## α-cristobalite SiO2(101) surface with 4.9 single silanol groups/nm², reaction O-SiH2I* + N2O → O-SiHI(OH)* + N2 (oxidant's insertion; following O-H* + SiH2I2 → O-SiH2I* + HI; the grafted Si is bonded to one O of the surface), 1.63 nm² cell
r²SCAN+rVV10 results
remark: charges from the smooth valence density
net charge on the reacting Si atom from Bader analysis of the transition state: 2.76 e
net charge on the reacting H atom from Bader analysis of the transition state: -0.40 e
net charge on the reacting N atom from Bader analysis of the transition state: 0.07 e
net charge on the reacting O atom from Bader analysis of the transition state: -0.63 e

## β-Si3N4(0001) with mixed NH2 (6.0 per nm²) and NH (6.0 per nm²) termination, reaction N-SiH2(NEt2)* + NH2 → N-SiH(NH2)(NEt2)* + H (ligand's substitution by a radical; following N-H* + SiH2(NEt2)2 → N-SiH2(NEt2)* + HNEt2; the grafted Si is bonded to one NH of the surface), 1.50 nm² cell
r²SCAN+rVV10 results
qB(reacting Si, TS): 3.03 e
qB(reacting H, TS): -0.56 e
qB(reacting N, TS): -0.89 e